First-principles data

compound, space group, case, theory, remark, result
MgZr2Au3, -, "(101) film, about 12 Å thick ({301} on the underlying tetragonal axes), with Ag for the outermost Au", r2SCAN, -, calculated band gap 0.00 eV
MgCuP, P63mc, "(11-20) surface, 5.9 Å film", LDA, "doubtful: the cells may differ in a second way, such as a distortion that only some of them made, so their differences needn't come from the stated change", electron affinity 3.96 eV